Computed values

PBEsol gives a single Ta adatom on clean ZrN(100) (unreacted with the surface) (remark: the same calculation in r2SCAN+rVV10 missed its lab check) a binding energy against the free atom (positive if bound) of 5.29 eV.

r2SCAN gives a substitutional B impurity at the C site (B_C) in 3C-silicon carbide in F-43m (net spin 1 μB at charge 0 and 0 μB at charge -1) (remark: this method missed its lab check) a transition level above valence band (0/-1) of 0.41 eV and a transition level below conduction band (0/-1) of 1.31 eV. Measurements on SiC (3C, F-43m) find a defect level above the valence band of 0.3 eV (for B, acceptor, shallow boron level) and a defect level above the valence band of 0.3 eV (for B, acceptor, shallow level).

r2SCAN ΔSCF predicts that a Ga atom (neighbours O at 1.83, 1.83, 1.86 and 1.90 Å; nearest metal Ga at 3.07 Å) in glassy Ga2O3 (defect-free, quenched sample 5) (remark: not checked against measurements; a learned potential made the glass) has a core-level Ga 2p binding-energy shift (relative to its element's mean in the defect-free film) of 0.13 eV.

r2SCAN predicts that an O atom (bonded to 3 Ga; 3.53 Å from the defect) at interstitial H (charge +1; as a hydroxyl; nearest metals Ga at 2.3 Å, Ga at 2.4 Å, In at 2.8 Å, Ga at 2.9 Å and In at 3.0 Å) in amorphous In-Ga-Zn-O (In:Ga:Zn = 1:2:1) (remark: such values missed their lab check; a learned potential made the glass; includes a lasting rearrangement of the glass) has a quadrupole coupling C_Q of ¹⁷O of 5.73 MHz and a field-gradient asymmetry η of 0.60.

detailed balance with unit sticking on r2SCAN+rVV10//rev-vdW-DF2 gives adsorbed CH3OH on Rh(100) (remark: the same calculation in rev-vdW-DF2 missed its lab check on binding energies) a log10 of the desorption rate constant in s⁻¹ (200 °C) of 7.6, a log10 of the desorption rate constant in s⁻¹ (300 °C) of 9.0 and a log10 of the desorption rate constant in s⁻¹ (400 °C) of 9.9.

PW6B95-D3(BJ) on a saddle from the learned potential OrbMol-v2 predicts that the gas-phase oxidative addition NbHCp2 + H2 → NbH3Cp2 (remark: not checked against measurements; DFT didn't confirm this saddle) has a transition-state electronic energy relative to the separated reactants (triplet path) of 248.8 kJ/mol.

r2SCAN+rVV10 predicts that the band of the N-H stretch of hydrogen-bonded NH2 bonded to Si (the higher in wavenumber of 2 such; one mode per cell) at the reacting site before the step N-Hf(NH2)(NMe2)2* + NH3 → N-Hf(NH2)2(NMe2)* + HNMe2 (earlier: Hf(NMe2)4 binds at N-H and loses NMe2 as HNMe2, then NH3 replaces the grafted group's NMe2 with NH2, releasing HNMe2) on β-Si3N4(0001) with 6.0 NH2 and 6.0 NH per nm² (1.5 nm² cell) (remark: such values missed their lab check in r2SCAN+rVV10) has a harmonic wavenumber of 3553 cm-1 and a harmonic wavenumber with D in place of H of 2607 cm-1.

RPBE ΔSCF on r2SCAN+rVV10 geometries predicts that a C atom (bonded to H, 2 C and Mo, and to Mo of the surface; one of 2 alike) of intact adsorbed Mo(C6H6)2 on bare Mo(110) surface (coverage 0.89 per nm²) (remark: not checked against measurements; partly dissociated, with a bond stretched by over 18%) has a core-level C 1s binding-energy shift (relative to C bonded to H, 2 C and Mo in gaseous Mo(C6H6)2, after adding the adsorbate-free surface's work function) of -1.08 eV.

rev-vdW-DF2 gives solid Y(C10H10F7O2)3(bipy) (C10H10F7O2 has SMILES CC(C)(C)C(=O)C=C([O-])C(F)(F)C(F)(F)C(F)(F)F) (molecular crystal, space group P21/c, 4 formula units per primitive cell, hypothetical packing copied from the Dy analogue) (remark: this method missed its lab check on differences between like compounds; this functional's sublimation energies depend on the pseudopotentials) a static sublimation energy (no vibrations) of 193.0 kJ/mol, a sublimation enthalpy at 298 K (estimated as the static energy minus 2RT) of 188.0 kJ/mol, an energy to separate the crystal into unrelaxed molecules of 214.7 kJ/mol and an energy change of a free molecule on relaxing from its shape in the crystal of -21.8 kJ/mol.

ωB97M-V//ωB97X-D3(BJ) gives the gas-phase dissociative electron attachment e⁻ + Mg(NH2)(NHtBu) → Mg(NH2) + NHtBu⁻ (remark: not checked against measurements) a thermochemical threshold energy at 0 K of 2.67 eV.

B2GP-PLYP-D3(BJ)//ωB97X-D3(BJ) gives the reaction Cr(CO)5(N2)(g) + e⁻ → Cr(CO)5(g) + N2⁺(g) + 2e⁻ (remark: this method's mean absolute error is over its lab check's limit) a thermochemical threshold energy at 0 K of 16.67 eV.

PBE0-D3(BJ)/SMD//B3LYP-D4 predicts that the Si(OH)3-OAs(OH)2 + H2PO4⁻ reaction in water (Si–O cleavage, cluster model of arsenic-doped oxide) (3 further explicit waters, etchant at 1 mol/L, associative path) (remark: this method missed its lab check) has a Gibbs energy of the reactant complex relative to the separated reactants (25 °C) of -5.6 kJ/mol, a Gibbs energy of the first transition state relative to the separated reactants (Si-O forms, 25 °C) of 43.3 kJ/mol, a Gibbs energy of the intermediate relative to the separated reactants (adduct, 25 °C) of 29.3 kJ/mol, a Gibbs energy of the second transition state relative to the separated reactants (Si-O breaks and H transfer, 25 °C) of 49.4 kJ/mol and a Gibbs energy of the product complex relative to the separated reactants (25 °C) of -7.1 kJ/mol.